Calculated properties

methylated amorphous SiO2 (a model of SiOCH), with 2.8 Si-CH3 and 1.4 OH per nm², carrying the product of O-H* + CoCp(CO)2 → O-Co(CO)2* + CpH, reaction Co(CO)2* + H2 → CoH(CO)2* + H* (with that H on an atom that held the fragment), supercell area of 1.45 nm² by HSE06-D3(BJ)//r2SCAN+rVV10 (remark: not checked against measurements; one patch of a glass that a learned potential made; the slab may have a lower form) → activation barrier relative to the adsorbed state 0.45 eV
bare W(110), H2 adsorbed on a full inhibitor layer of HCOOH (bound by HCOOH → CHO2* + ½ H2; 7.4 per nm²), 1.48 nm² cell by r2SCAN+rVV10 (remark: this method missed its lab check on layers' densities and losses) → molecular adsorption energy, E(surface + molecule) − E(surface) − E(molecule) -0.10 eV
amorphous Al2O3 with 7.2 OH per 100 Å² of surface, reaction O-[C4H12NSi]* + MoO2(acac)2 → O-MoO(acac)2(O[C4H12NSi])* (MoO2(acac)2 = bis(acetylacetonato)dioxomolybdenum) at a full inhibitor layer of bis(dimethylamino)dimethylsilane (bound by SiMe2(NMe2)2 + H* → SiC4H12N* + C2H7N; 1.8 per nm²), less one molecule per cell,, supercell area of 1.11 nm² by ωB97M-V//r2SCAN+rVV10 (remark: not checked against measurements; one patch of a glass that a learned potential made; the slab has a lower form) → reaction energy from the separated reactants to the adsorbed products -1.00 eV
amorphous WO3 with 4.1 OH per nm² (a model of tungsten's native oxide), carrying the product of O-H* + Mo(NtBu)2(NMe2)2 → O-Mo(NtBu)2(NMe2)* + HNMe2, H2 adsorbed, 1.46 nm² cell by transition-state theory on r2SCAN+rVV10 (remark: not checked against measurements; one patch of a glass that a learned potential made; the precursor's own reaction is doubtful) → Ea(molecular desorption, 250 °C) in the Arrhenius rate law 0.01 eV, base-10 logarithm of the Arrhenius A factor for non-dissociative desorption in s⁻¹ at 250 °C 13.2, common logarithm of k_des in s⁻¹ for the molecularly adsorbed species leaving intact at 250 °C 13.0, common logarithm of k_des in s⁻¹ for the molecularly adsorbed species leaving intact at 350 °C 13.0, common logarithm of k_des in s⁻¹ for the molecularly adsorbed species leaving intact at 450 °C 13.0
amorphous HfO2 with 6.7 OH per 100 Å² of surface, reaction [C6H6N]* + HfCpCl3 → Cl* + [C6H6N]Hf(C5H5)Cl2 (HfCpCl3 = trichloro(cyclopentadienyl)hafnium) at a full inhibitor layer of aniline (bound by aniline + OH* → C6H6N* + H2O; 4.2 per nm²), less one molecule per cell,, supercell area of 1.19 nm² by r2SCAN+rVV10 (remark: not checked against measurements; one patch of a glass that a learned potential made) → energy of the separated products relative to the separated reactants 0.25 eV
clean (111) facet of Cu, reaction C6H5S* + H2 → PhSH + H* at a full inhibitor layer of benzenethiol (bound by PhSH → C6H5S* + ½ H2; 5.4 per nm²), cell footprint 1.48 nm², gas pressure set to 10 Pa by transition-state theory on rev-vdW-DF2//r2SCAN+rVV10 (remark: r2SCAN+rVV10 missed its lab check on layers' densities and losses; a higher saddle may lie on the way; may be too slow, as its settled product isn't used) → log10(k_−1/s⁻¹) for the reverse step at 250 °C 7.1, lg of the reactive collision probability at the surface at 250 °C -11.1
bare Mo(110), reaction [C8H18O3P]* + MoO2Cl2 → Cl* + [C8H18O3P]MoO2Cl* at a full inhibitor layer of octylphosphonic acid (bound by OctPO3H2 → PC8H18O3* + ½ H2; 5.9 per nm²), 1.54 nm² cell, gas at 10 Pa by transition-state theory on r2SCAN+rVV10 (remark: not checked against measurements; a structure isn't fully relaxed; from a constrained structure, not a true saddle; its electronic state is in doubt; the final products' energy is unknown; with estimated vibrations) → log10(r_net / s⁻¹) per site at 250 °C, competing reactions neglected -40.3, log10(r_net / s⁻¹) per site at 400 °C, competing reactions neglected -31.6, log10(r_net / s⁻¹) per site at 550 °C, competing reactions neglected -26.0
clean (100) surface of TiN, tris(acetylacetonato)iridium adsorbed, supercell area of 1.78 nm² by optB88-vdW//r2SCAN+rVV10 (remark: not checked against measurements; the adsorbed molecule has a nearly broken bond) → molecular adsorption energy, E(surface + molecule) − E(surface) − E(molecule) -3.55 eV
model of the native oxide film on cobalt, wurtzite CoO(0001) with bridging OH at a surface density of 5.7 nm⁻², reaction C4H9O3P* + H* → C4H10 + O3P* at a full inhibitor layer of butylphosphonic acid (bound by BuPO3H2 → PC4H10O3* + H*; 2.8 per nm²), supercell area of 1.40 nm² by transition-state theory on rev-vdW-DF2//r2SCAN+rVV10 (remark: r2SCAN+rVV10 missed its lab check on layers' densities and losses; a product that is written as adsorbed lies loose; other bonds change too; the loss may only thin the layer; this method nearly closes the oxide's gap) → log10(r_net / s⁻¹) per site at 150 °C, competing reactions neglected -18.7, log10(r_net / s⁻¹) per site at 250 °C, competing reactions neglected -12.5, log10(r_net / s⁻¹) per site at 350 °C, competing reactions neglected -8.3, log10(r_net / s⁻¹) per site at 450 °C, competing reactions neglected -5.2
bare tetragonal W2N(001), of the β-Mo2N type, HfCl4 adsorbed on a full inhibitor layer of (dimethylamino)trimethylsilane (bound by SiMe3(NMe2) → SiC5H14N* + ½ H2; 2.0 per nm²), less one molecule per cell,, 1.46 nm² cell, gas at 10 Pa by transition-state theory on optB88-vdW//r2SCAN+rVV10 (remark: not checked against measurements; its electronic state is in doubt; the slab has a lower form; with estimated vibrations) → lg θeq for molecular adsorption at 250 °C, with no reactions considered 0.0
disordered RuO2 layer on Ru(0001), with 3.8 OH per nm² (a model of ruthenium's native oxide), reaction O-H* + MoO2Br2 → O-MoOBr2(OH)*, 1.57 nm² cell by r2SCAN+rVV10 (remark: a structure isn't fully relaxed; one patch of a glass that a learned potential made; other bonds change too) → dTS(H–O) of the bond formed in the reaction 1.10 Å, dTS(Mo–O) of the bond formed in the reaction 1.89 Å, O–H separation at the saddle point for the bond that breaks 1.36 Å, TS imaginary frequency (lower bound) 422 cm^-1
pristine NiSi(010) in the Pnma setting, where b is the smallest lattice parameter, reaction Ru(EtCp)2 → Ru(EtCp)* + EtCp* (Ru(EtCp)2 = bis(ethylcyclopentadienyl)ruthenium), supercell area of 1.13 nm² by RPBE//r2SCAN+rVV10 (remark: not checked against measurements; the slab has a lower form) → reaction energy from the separated reactants to the adsorbed products -0.54 eV
H/Si0.5Ge0.5(100)-(2×1) (two H per dimer, one on each atom), reaction Si-H* + MoO2Cl2 → Si-Cl* + MoHO2Cl, supercell area of 1.22 nm² by HSE06-D3(BJ)//r2SCAN+rVV10 (remark: not checked against measurements; one random arrangement of the alloy) → reaction energy from the separated reactants to the adsorbed products -0.23 eV, energy of the separated products relative to the separated reactants 0.39 eV, reaction energy for desorption of the gaseous product 0.62 eV
clean (0001) facet of Ru, reaction Hf(NMe2)4 → C8H23HfN4* + H* (by C-H scission; Hf(NMe2)4 = tetrakis(dimethylamido)hafnium) at a full inhibitor layer of p-toluidine (bound by toluidine → C7H8N* + ½ H2; 1.9 per nm²), less one molecule per cell,, supercell area of 1.57 nm² by rev-vdW-DF2//r2SCAN+rVV10 (remark: not checked against measurements) → energy of the transition state with respect to the separated reactants -1.53 eV, activation barrier relative to the adsorbed state 0.26 eV, TS energy on the inhibited surface relative to that on the uninhibited surface, each at its best site 1.31 eV, reaction energy from the separated reactants to the adsorbed products -2.28 eV
Cu2O(100) with 5.6 bridging OH per nm² (a model of copper's native oxide), carrying the product of O-H* + MoO2(acac)2 → O-MoO2(acac)* + Hacac, reaction MoO2(acac)* + H2 → MoHO2* + Hacac, 1.43 nm² cell, gas at 10 Pa by transition-state theory on rev-vdW-DF2//r2SCAN+rVV10 (remark: not checked against measurements; the precursor's own reaction is doubtful) → log10(r_net / s⁻¹) per site at 150 °C, competing reactions neglected -10.4, log10(r_net / s⁻¹) per site at 250 °C, competing reactions neglected -7.9, log10(r_net / s⁻¹) per site at 350 °C, competing reactions neglected -6.2, log10(r_net / s⁻¹) per site at 450 °C, competing reactions neglected -4.9
non-crystalline TiO2 with 4.1 OH groups per square nanometre and Mo(=NtBu)2(NMe2) grafted onto O by dimethylamine elimination between Mo(=NtBu)2(NMe2)2 and a surface O-H group, reaction Mo(NtBu)2(NMe2)* + H2 → MoH(NtBu)2* + HNMe2 (with further changes of bonds), cell footprint 1.46 nm², gas pressure set to 10 Pa by transition-state theory on ωB97M-V//r2SCAN+rVV10 (remark: not checked against measurements; one patch of a glass that a learned potential made; other bonds change too; the precursor's own reaction is doubtful) → log10(r_net / s⁻¹) per site at 150 °C, competing reactions neglected -1.4, log10(r_net / s⁻¹) per site at 250 °C, competing reactions neglected -0.7, log10(r_net / s⁻¹) per site at 350 °C, competing reactions neglected -0.3, log10(r_net / s⁻¹) per site at 450 °C, competing reactions neglected 0.0
amorphous Si3N4 with 4.3 NH2 and 4.3 NH per nm², carrying the product of RuCpEt(CO)2 → RuC9H10O2* (with new covalent bonds), reaction Ru(C5H5)Et(CO)2* + H2 → RuHEt(CO)2* + CpH, 1.16 nm² cell by r2SCAN+rVV10 (remark: its edge-sharing tetrahedra may be unusually reactive; one patch of a glass that a learned potential made; the reference surface relaxed to a lower form; the slab has a lower form) → newly formed Ru-H bond length in the product 1.69 Å
clean (111) facet of Ir, MoCl5 adsorbed on a full inhibitor layer of (dimethylamino)trimethylsilane (bound by SiMe3(NMe2) → SiC5H14N* + ½ H2; 1.9 per nm²), supercell area of 1.59 nm² by rev-vdW-DF2//r2SCAN+rVV10 (remark: not checked against measurements; it binds more strongly between the inhibitors; the adsorbed precursor is ionized, so this holds only at about one per cell) → molecular adsorption energy, E(surface + molecule) − E(surface) − E(molecule) -1.34 eV
bare NiAl(110), reaction Hf(OtBu)4 → Hf(OtBu)3* + OtBu* (Hf(OtBu)4 = tetrakis(tert-butoxo)hafnium), 0.92 nm² cell by RPBE//r2SCAN+rVV10 (remark: not checked against measurements) → reaction energy from the separated reactants to the adsorbed products 3.67 eV